Calculated properties

We ran transition-state theory with Eckart tunneling on PW6B95-D3(BJ)//ωB97X-D3(BJ) on the protonolysis reaction Pt(CH₃)₂(CO)₂(g) + N₂H₄(g) → Pt(NH₂NH)(CH₃)(CO)₂(g) + CH₄(g) (remark: the same calculation in ωB97M-V missed its lab check on rates) and found that its log10 of the bimolecular rate constant in cm³/(molecule·s) at 100 °C (high-pressure limit) is -38.6, its log10 of the bimolecular rate constant in cm³/(molecule·s) at 200 °C (high-pressure limit) is -33.7, its log10 of the bimolecular rate constant in cm³/(molecule·s) at 300 °C (high-pressure limit) is -30.4 and its log10 of the bimolecular rate constant in cm³/(molecule·s) at 400 °C (high-pressure limit) is -27.9. When an O atom (neighbours Zn at 1.84 Å (which has 3 O), Zn at 1.96 Å (4 O), Zn at 1.99 Å (3 O), Zn at 2.03 Å (4 O); 1.88 Å from the defect) at an O vacancy (charge 0; the missing O was bonded to 1 In and 4 Zn; nearest metals Zn at 1.7 Å, Zn at 1.7 Å, In at 2.3 Å, Zn at 2.3 Å and Zn at 2.4 Å) in non-crystalline In-Zn oxide of metal composition In:Zn = 1:5 is calculated with r2SCAN with half a core hole (remark: such values missed their lab check; a learned potential made the glass; it may ionize in a larger cell), the O K-edge NEXAFS onset shift referenced to the same atom without the defect is -0.25 eV and the shift of the intensity-weighted mean energy of the O K-edge absorption vs. the same atom with the defect absent is 0.26 eV. We ran RPBE on substitutional W on the Si site at the Si-terminated CoSi₂(111)/Ru(0001) coincidence interface (one solute atom per 0.86 nm², matched at 7:13 surface cells, rotated by 5.2°, Ru strained by 2% and 2%) (remark: the same calculation in r2SCAN missed its lab check; an idealized interface, with no sites tried inside the Ru; the conductor would break within itself first) and found that its ΔW_sep per solute atom (Rice-Wang), solute on the Ru fracture surface, negative for embrittlement is 2.34 eV. We ran G0W0@ωB97X-D3(BJ)//ωB97X-D3(BJ) on gaseous CuCp2 (name: bis(cyclopentadienyl)copper) (remark: not checked against measurements) and found that its vertical ionization energy from occupied level 25 (counted from the HOMO, degenerate levels as one) is 17.3 eV, its vertical ionization energy from occupied level 26 (counted from the HOMO, degenerate levels as one) is 17.8 eV, its vertical ionization energy from occupied level 27 (counted from the HOMO, degenerate levels as one) is 22.2 eV and its vertical ionization energy from occupied level 28 (counted from the HOMO, degenerate levels as one) is 26.7 eV. When the Sr(La)-Hf(La) complex in hexagonal lanthana [P3̄m1] (in its lowest form at each charge) is calculated with r2SCAN meta-GGA (remark: depends on the cell's size; not checked against measurements), the pressure derivative of the (-1/-2) level position above the valence-band maximum is 18 meV/GPa and the pressure coefficient of the depth of the (-1/-2) charge transition level below the conduction band edge is -16 meV/GPa. When an O atom (bonded to 2 Ga and 1 Zn; 2.56 Å from the defect) at interstitial H (charge -1; as a hydroxyl; nearest metals Zn at 2.4 Å, Ga at 2.4 Å, Ga at 2.5 Å, Ga at 2.7 Å and In at 2.9 Å) in amorphous In-Ga-Zn-O (In:Ga:Zn = 3:2:1) is calculated with r2SCAN meta-GGA (remark: not checked against measurements; a learned potential made the glass; metals trap two of the electrons, and in HSE06 such forms are almost never as stable as charge +1; includes a lasting rearrangement of the glass; without the cell's charged background, about 0.2 eV higher per unit of positive charge; with the core hole its sign may differ), the initial-state O 1s core-level binding energy shift relative to the O average in the defect-free film is -0.56 eV and the initial-state O 1s core-level shift (CLS) from the same atom's binding energy in the pristine structure is -0.03 eV. We ran r2SCAN+rVV10 on the etch step (*Ge)2(*SiH)Ge• + ClF3(g) → (*Ge)2(*SiH)GeF + ClF2(g) (the dangling bond taking F from ClF3) on H-terminated Si₀.₅Ge₀.₅(100)-(2×1) with one H per dimer atom (1.22 nm² cell) (remark: its k-points omit Γ, so the gap may be too wide; one random arrangement of the alloy) and found that its E_HOMO − E_vac of the slab before reaction is -4.99 eV and its position of the slab's lowest empty level prior to reaction, with the vacuum level set to zero is -4.10 eV. We ran r2SCAN meta-GGA on a W(B) center in c-boron phosphide (neutral, 1 unpaired electron) (remark: rough, as its electronic state depends on the k-points; the force constants are rough; sensitive to a small gap between the defect's levels) and found that its on-site force constant of W along the softest direction is 29.8 eV/Å², its on-site force constant of W along the intermediate principal axis is 30.4 eV/Å² and its maximum principal value of the onsite force-constant tensor Φii of the tungsten atom is 30.4 eV/Å². We ran HSE06 hybrid DFT on a Taᵢ center in ordered Hf₀.₅Zr₀.₅O₂ [P1̄] (an ordered alloy) (remark: a lower state may be missing; this method missed its lab check) and found that its minimum stable charge q_min is -1 e. When one Co atom adsorbed on two Ru monolayers grown pseudomorphically on Cu(111) is calculated with DFT (PBEsol) (remark: probably depends on the cell's size; the added element's arrangement is assumed), the nearest-neighbour distance to Ru at the saddle point for the most facile hop is 2.27 Å, the perpendicular height at the transition state for the most favourable hop, referenced to the clean surface's highest atom is 1.75 Å, the q_Bader(TS), lowest-barrier hop is 0.18 e and the magnitude of the adatom's Hirshfeld spin moment at the transition state of the lowest-barrier hop is 1.81 Bohr magnetons. When an ordered alloy with oxygen at a site fraction x = 1/8 on the nitrogen sublattice of AlN (aluminum nitride) [P6₃mc] (wurtzite structure, neutral Al8N7O cell of symmetry P1, in tension along [0001], other stresses relaxed) is calculated with r2SCAN meta-GGA (remark: the cell distorts with no load, and only one orientation of that was followed; a metastable form, as the cell has a lower one with no load), the volume change at 13.3% tensile strain is 10.0 % and the volume change at 13.6% tensile strain is 10.4 %. When Ga on Si's site next to Sn on Si's site in α-quartz SiO2 [P3221] (in its lowest form at each charge) is calculated with r2SCAN meta-GGA (remark: the supercell may bias an open shell's anisotropy; not checked against measurements), the strain derivative of the formation energy in charge state 0 under tensile biaxial strain in the (001) plane is -91 meV/%, the strain derivative of the defect formation energy for uniaxial stress along [100] (tensile strain positive), charge state 0, minimum over defect orientations is -63 meV/% and the highest slope of formation energy vs. tensile strain among defect orientations, uniaxial stress along [100], charge 0 is -15 meV/%. We ran PBEsol on r2SCAN geometries on Li diffusion via vacancies in Mo₃Al [Pm3̄n] (on Mo's site, paired with a vacancy of Mo) (remark: the same calculation in r2SCAN missed its lab check; an upper bound) and found that its diffusion activation energy at constant vacancy concentration is 2.65 eV. When gaseous La(SH)2 (name: bis(sulfanyl)lanthanum) is calculated with G0W0@ωB97X-D3(BJ)//ωB97X-D3(BJ) (remark: not checked against measurements), the vertical ionization energy from occupied level 7 (counted from the HOMO, degenerate levels as one) is 26.3 eV. We ran rev-vdW-DF2 + harmonic transition-state theory on Cl diffusion toward the bulk at the Ni-terminated (100) face of δ-phase Ni₂Si (axes b < a < c, 1.9 Cl atoms/nm², from its most stable site on the surface to that 2.15 to 4.3 Å deep) (remark: not checked against measurements; a whole plane shifted sideways, so it may depend on the slab's size; the saddle leads to a state with a displaced host atom) and found that its decadic logarithm of the 200 °C rate coefficient in s⁻¹ is -66.5, its decadic logarithm of the 300 °C rate coefficient in s⁻¹ is -52.7 and its decadic logarithm of the 400 °C rate coefficient in s⁻¹ is -43.1. When the gas-phase protolysis Ti(CH3)2Cp2 + CH3OH → Ti(CH3O)(CH3)Cp2 + CH4 is calculated with transition-state theory with Eckart tunneling on r2SCAN-D4//ωB97X-D3(BJ) (remark: the same calculation in ωB97M-V missed its lab check on rates), the log10 of the bimolecular rate constant in cm³/(molecule·s) at 100 °C (high-pressure limit) is -22.4, the log10 of the bimolecular rate constant in cm³/(molecule·s) at 200 °C (high-pressure limit) is -20.9, the log10 of the bimolecular rate constant in cm³/(molecule·s) at 300 °C (high-pressure limit) is -19.9 and the log10 of the bimolecular rate constant in cm³/(molecule·s) at 400 °C (high-pressure limit) is -19.2. When an O atom (bonded to 2 In and 1 Ga; 2.96 Å from the defect) at an O vacancy with one H 4.2 Å away (charge -1; as H on metal; the missing O was bonded to 2 In, 1 Ga and 1 Zn; the metals nearest to the vacant site are In at 1.6 Å, In at 2.0 Å, Zn at 2.2 Å, Ga at 3.3 Å and Ga at 3.4 Å) in amorphous InGaZnO4 is calculated with r2SCAN meta-GGA (remark: not checked against measurements; a learned potential made the glass; metals trap two of the electrons, and in HSE06 such forms are almost never as stable as charge +1; without the cell's charged background, about 0.2 eV higher per unit of positive charge; with the core hole its sign may differ), the initial-state O 1s core-level binding energy shift relative to the O average in the defect-free film is -0.05 eV and the initial-state O 1s core-level shift (CLS) from the same atom's binding energy in the pristine structure is 0.05 eV. We ran r2SCAN+rVV10 on the reaction OH* + EtOH → OEt* + H2O (surface group's replacement) on hydroxylated β-Ga2O3(010), with 5.8 terminal OH and 5.8 bridging OH per nm² (1.37 nm² cell) and found that its R(H-O) in the transition-state geometry, new bond is 1.13 Å, its R(Ga-O) in the transition-state geometry, new bond is 1.96 Å, its d(O–H) at the TS (bond cleaved) is 1.31 Å, its d(Ga–O) at the TS (bond cleaved) is 2.22 Å and its lower bound on the size of the imaginary frequency along the reaction coordinate at the TS is 431 cm-1. We ran r2SCAN meta-GGA on a free-standing (110) nanofilm (thickness 1.75 nm) of HfN (hafnium nitride) [Fm3̄m] (11 atomic layers) (remark: not checked against measurements; magnetic here, unlike the bulk, perhaps spuriously) and found that its per-atom excess energy E_exc vs. bulk (0 K) is 0.225 eV/atom and its (E − E_bulk)/A at 0 K (A the nominal surface area) is 2.77 J/m2. We ran r2SCAN+rVV10 on a 4-layer stack of WSi2N4 in AbBcBbA CaAbAaC AbBcBbA BcCaCcB stacking (sites lettered from the bottom, anions in capitals) (remark: not checked against measurements) and found that its layer 1 contribution to the CBM (layers counted from the bottom) is 0.00 %, its layer 2 contribution to the CBM (layers counted from the bottom) is 0.00 %, its layer 3 contribution to the CBM (layers counted from the bottom) is 0.00 % and its layer 4 contribution to the CBM (layers counted from the bottom) is 100 %. When the Hᵢ-Y(Ti) complex in anatase (titanium dioxide) (charge +1, spin 1/2, about Cs symmetry, nucleus: O with 3 Ti at 1.92 to 1.99 Å, 2.69 Å from the atom with the most spin, mean of 2 alike) is calculated with r2SCAN on HSE06 geometries (remark: a lower, rearranged state exists; the sign means little, as η is near 1), the electric quadrupole interaction constant eQV_zz/h of O-17 is 1.06 MHz. We ran r2SCAN on r2SCAN+rVV10 geometries on a surface As atom (bonded to 3 Ga, and to Hf of the adsorbate; 0.1 Å below the adsorbate-free surface's top heavy atom) beside intact adsorbed Hf(NMe2)4 on bare GaAs (110) substrate (coverage 0.74 per nm²) and found that its Bader effective charge of arsenic in the ground state is -0.93 e and its Bader atomic charge q(As) in the core-hole final state, hole charge counted is -0.89 e. We ran PBEsol on HSE06 geometries on a P(Ga) center in GaP (gallium phosphide) (charge +1, spin 1/2, about C3v symmetry, nucleus: P with 4 P at 2.25 to 2.57 Å, part of the defect, 2.57 Å from the atom with the most spin) (remark: the isotropic part lacks core polarization; in a test radical the isotropic part was over 25% off the all-electron value) and found that its ³¹P isotropic hyperfine interaction a_iso is 2183 MHz and its b(³¹P) (A∥ = a + 2b) is 22.0 MHz. When an intermediate of the gas-phase silylation Cu(dmap)2 + SiH2Cl2 → Cu(SiHCl2)(dmap) + Hdmap (doublet, whose only reacting bonds are the old Cu-O and the new H-O; Hdmap: 1-dimethylamino-2-propanol, dmap: 1-dimethylamino-2-propoxide) is calculated with PBE0-D3(BJ)//ωB97X-D3(BJ) (remark: not checked against measurements), the ΔH(298 K) relative to separated reactants is 27.1 kJ/mol. When the reaction Co(acac)3* → Co(CH3C(O)CHC(CH2)O)(acac)2* + H* on Co/Si-terminated CoSi(100) precovered with 10.2 H per nm² (1.56 nm² cell, acac: acetylacetonate) is calculated with rev-vdW-DF2, the dTS(C-H), breaking bond is 1.65 Å, the magnitude of the imaginary frequency at the transition state in the rigid-slab approximation is 851 cm-1, the net Bader charge of the adsorbate at the transition state is -1.08 e and the ZPE correction to Ea,fwd is -0.23 eV. We ran rev-vdW-DF2 on atomic Al adsorbed on Al/Rh-terminated RhAl(110) precovered with 7.9 P per nm² (1.01 nm² cell) (remark: the surface itself rearranges; the layer has a lower arrangement that the search missed; the search may have missed a lower arrangement of the layer) and found that its d(Al_ads–P_surf), shortest is 2.48 Å, its d_min(Al_ads-Al_surf) is 2.72 Å and its d(Al_ads–Rh_surf), shortest is 3.04 Å. When Al(C2H5)2Cl adsorbed on Al-terminated θ-CuAl2(001) is calculated with RPBE//rev-vdW-DF2 (remark: the same calculation in rev-vdW-DF2 missed its lab check on binding energies), the Gibbs adsorption energy within the harmonic approximation at 200 °C and 10 Pa is 0.81 eV, the Gibbs adsorption energy within the harmonic approximation at 300 °C and 10 Pa is 1.07 eV and the Gibbs adsorption energy within the harmonic approximation at 400 °C and 10 Pa is 1.33 eV. When Cl at a vacancy trap on the Al sublattice of Ta₂AlC [P6₃/mmc] (Cl next to 3 Ta, including the vacancy's formation, Cl taken from HCl with release of H2, removed Al referred to the pure element) is calculated with r2SCAN+rVV10 on rescaled r2SCAN geometries (remark: not checked against measurements), the E_sol (no ZPE) is 3.50 eV and the ZPE-corrected solution energy (ZPE from r2SCAN) is 3.51 eV. When the aqueous half-reaction [Te(OH)₆] + 2 e⁻ ⇌ [TeO₃]²⁻ + 3 H₂O is calculated with PBE0-D3(BJ)/SMD//B3LYP-D4 with no outer waters and a literature proton hydration energy (remark: the same calculation in ωB97M-V/SMD missed its lab check; the method's mean absolute error on like measurements is 0.38 V), the standard redox potential (vs. SHE) is 0.17 V. We ran PBEsol on HSE06 geometries on S on O's site next to a vacancy of O in monoclinic HfO2 [P21/c] (charge +1, spin 1/2, on the O site with 3 Hf at a mean 2.08 Å and the O site with 3 Hf at a mean 2.08 Å, about C1 symmetry, nucleus: Hf with 6 O at 2.04 to 2.22 Å, with the most spin) (remark: hardly checked against measurements for such a metal; the orbital term is left out, and may be large; the isotropic part lacks core polarization) and found that its ¹⁷⁷Hf isotropic hyperfine parameter a_iso is 87.4 MHz and its ¹⁷⁷Hf anisotropic hyperfine parameter b (A∥ = a + 2b) is 10.8 MHz. We ran HSE06 ΔSCF on an O atom (bonded to 2 Si at 1.59 to 1.66 Å with an angle of 150°; 2.5 Å from the defect's centre; 1.0 Å into the amorphous SiO2 from the Si0.75Ge0.25/SiO2 interface at the channel's upper face) at an O vacancy with added F (charge -1; 0.6 Å into the amorphous SiO2 from the Si0.75Ge0.25/SiO2 interface at the channel's upper face) in a stack of HfO₂/SiO₂ on strained Si₀.₇₅Ge₀.₂₅(001) lattice-matched in plane to Si (remark: atoms' shifts narrowly missed their lab check; one small model of the interface; the alloy is an ordered stand-in) and found that its O 1s core-level shift (CLS) referenced to the same atom in the defect-free cell is -0.49 eV. When the reaction Co(tmeda)Cl2(g) + 3 SiH3CH3(g) → CoSi2(s) + tmeda(g) + SiCl2(g) + 3/2 C2H2(g) + 15/2 H2(g) (tmeda: tetramethylethylenediamine) is calculated with r2SCAN+rVV10//rev-vdW-DF2 (remark: this method missed its lab check, putting depositions too far uphill), the ΔE_elec of reaction is 6.53 eV, the reaction free energy at 200 °C with each gas at 1 bar is 1.66 eV, the reaction free energy at 300 °C with each gas at 1 bar is 0.84 eV and the reaction free energy at 400 °C with each gas at 1 bar is 0.00 eV.